DFT results

HSE06 on r2SCAN geometries run on underdense amorphous InGaZnO4 of density 5.24 g/cm³, O atom (bonded to 1 In, 1 Ga and 1 Zn; 3.01 Å from the defect) at an O vacancy holding two H (charge 0; as two H on metals; the missing O was bonded to 2 In and 1 Ga; nearest metals Ga at 1.8 Å, In at 2.3 Å, In at 2.4 Å, Ga at 3.2 Å and Ga at 3.4 Å) (remark: such values missed their lab check; a learned potential made the glass) finished: ¹⁷O quadrupolar coupling constant C_Q = 5.59 MHz
PBE0-D3(BJ)//ωB97X-D3(BJ) run on gaseous SiMe2Cl2, name: dichlorodimethylsilane (remark: not checked against measurements; the ion is at best metastable) finished: vertical detachment energy of the anion = 2.19 eV
optB86b-vdW on r2SCAN geometries run on trigonal W2C (ditungsten carbide) (No. 162), Co diffusion via vacancies, on the W sublattice, in a pair with one W vacancy finished: magnetic moment of Co at the transition state = 0.24 μB
HSE06 run on alpha-quartz silica (No. 154), N_O-Ga_Si, charge -1, spin 1/2, about C1 symmetry, nucleus: Ga with 3 O at 1.81 Å and 1 N at 1.87 Å, part of the defect, 1.87 Å from the atom with the most spin (remark: the isotropic part lacks core polarization) finished: principal value of A(⁶⁹Ga) closest to zero = -119 MHz, intermediate-magnitude principal value of the ⁶⁹Ga hyperfine tensor = -130 MHz, principal value of A(⁶⁹Ga) with the greatest magnitude = -132 MHz
transition-state theory on ωB97M-V//r2SCAN+rVV10 run on AlN(0001) with 75% of the surface Al atoms bearing NH2 and 25% bearing NH3, acetic acid adsorbed, 1.00 nm² periodic slab model (remark: not checked against measurements; the polar slab has an unscreened field) finished: Arrhenius activation energy of molecular desorption at 250 °C = 0.50 eV, decadic logarithm of the molecular desorption rate constant in s⁻¹ at 150 °C = 10.6, decadic logarithm of the molecular desorption rate constant in s⁻¹ at 250 °C = 11.8, decadic logarithm of the molecular desorption rate constant in s⁻¹ at 350 °C = 12.5, decadic logarithm of the molecular desorption rate constant in s⁻¹ at 450 °C = 13.1
RPBE on r2SCAN geometries run on hexagonal TaSi2 (tantalum disilicide) (No. 180), Mg_Ta defect (remark: not checked against measurements) finished: defect formation energy of dissolved Mg, chemical potentials fixed by bulk Mg and bulk Ta = 2.53 eV
collision theory for hard spheres 5 Å across run on the gas-phase insertion WOF4 + SiH2 → WO(SiH2F)F3 (remark: not checked against measurements; no saddle was found, and the real rate may be far lower; may be far slower at low pressure) finished: common logarithm of an upper bound on the second-order rate coefficient in cm³ molecule⁻¹ s⁻¹ at 100 °C in the infinite-pressure limit = -9.4, common logarithm of an upper bound on the second-order rate coefficient in cm³ molecule⁻¹ s⁻¹ at 200 °C in the infinite-pressure limit = -9.3, common logarithm of an upper bound on the second-order rate coefficient in cm³ molecule⁻¹ s⁻¹ at 300 °C in the infinite-pressure limit = -9.3, common logarithm of an upper bound on the second-order rate coefficient in cm³ molecule⁻¹ s⁻¹ at 400 °C in the infinite-pressure limit = -9.2
CCSD(T)//ωB97X-D3(BJ) run on gas-phase dissociative electron attachment e⁻ + AlCl(OiPr) → Al(OiPr) + Cl⁻ (remark: not checked against measurements) finished: 0 K thermochemical limit for the reaction = -0.59 eV
HSE06 on r2SCAN+rVV10 geometries run on Al_Hf–V_O complex at the head-to-tail 90° (011) domain wall in orthorhombic Pca21 HfO2, a twin that exchanges b and c, by the operation (a,c,b), charge +1, defect at (0, 0, 0) and (0.25, -0.25, -0.25) of the non-polar parent's cell, 3-fold O site, one defect per 74 Å² of wall (remark: not checked against measurements; the periodic cell distorts the wall's potential step; uncorrected for its images' field, which can attract the wall) finished: magnitude of the energy change of the defect from one domain to the other = 0.001 eV
r2SCAN + SOC run on tetragonal La2Rh2In (No. 127), after r2SCAN structural relaxation finished: a-axis ρ₀λ figure of merit in the constant-mean-free-path approximation = 34.4 ×10⁻¹⁶ Ω m², ρλ along the c axis at constant λ = 16.6 ×10⁻¹⁶ Ω m², product of bulk resistivity and electron mean free path ρ0λ (constant λ, conductivity averaged over directions) = 25.3 ×10⁻¹⁶ Ω m²
HSE06 on r2SCAN geometries run on hexagonal V2AlC (vanadium aluminum carbide) (No. 194), Cu_i diffusion (remark: not checked against measurements; a hybrid on so coarse a k-mesh is unreliable in a metal) finished: migration barrier within the (001) plane = 0.73 eV
r2SCAN run on indium gallium oxide (amorphous, 1 In per 1 Ga), O atom (bonded to 1 In and 2 Ga; 2.66 Å from the defect) at interstitial H (charge -1; as H on metal; nearest metals Ga at 1.5 Å, In at 1.9 Å, In at 3.1 Å, Ga at 3.2 Å and Ga at 3.2 Å) (remark: not checked against measurements; a learned potential made the glass; usually not the lowest form at this charge; without the cell's charged background, about 0.2 eV higher per unit of positive charge; with the core hole its sign may differ) finished: initial-state contribution to the O 1s binding energy shift from the average over O atoms in the defect-free film = 0.05 eV, initial-state contribution to the O 1s binding energy shift, referenced to the same atom with no defect present = -0.21 eV
r2SCAN+rVV10 run on isolated slab with 3 metal-atom layers built from bulk P21/c Hf0.5Zr0.5O2 in the (-111) orientation, Hf and Zr alternating plane by plane, 4 surface O swapped for 2 F apiece on each side of a cell of area 44 Å² (remark: not checked against measurements) finished: ⟨q_Bader⟩ of cations in cation layer 1 (surface layer = 1, average of both faces) = 2.74 e, ⟨q_Bader⟩ of cations in cation layer 2 (surface layer = 1, average of both faces) = 2.67 e
TASK on r2SCAN+rVV10 geometries run on (0001)-oriented wurtzite Al0.67Sc0.33N between shorted (111)-oriented platinum electrodes, 8 cation planes thick, ordered alloy with zigzag chains of the rarer cation, fcc Pt strained to fit the film, abrupt single-domain model, with Mg in place of all the outermost cations at its top interface, polarized away from the top interface (remark: not checked against measurements) finished: Δ(E_CBM − EF) at the top interface relative to the stoichiometric termination = 0.36 eV
r2SCAN on r2SCAN+rVV10 geometries run on clean m-HfO2(001), O atom (bonded to C, and to Hf of the surface) of intact adsorbed acetic acid, θ = 0.95 nm⁻² (remark: the surface is metastable, as it has a lower form; at best metastable, as a reacted form is lower; a bond of the surface opens) finished: Bader effective charge of oxygen in the ground state = -1.29 e, Bader charge of O with the core hole (hole charge included) = -0.73 e, extra electrons in the adsorbate's Bader volumes with the core hole relative to the ground state (overestimate of charge transfer) = 0.33
r2SCAN run on diamond cubic Si (Fd-3m), Al on Si's site next to interstitial C, charge -1, Cs symmetry, local vibrational mode: the highest of 3 finished: ω_harm = 1097 cm⁻¹, harmonic vibrational frequency (64-site supercell, single k-point) = 1104 cm⁻¹, harmonic wavenumber ν̃ with the defect's carbon-12 atom replaced by carbon-13 = 1061 cm⁻¹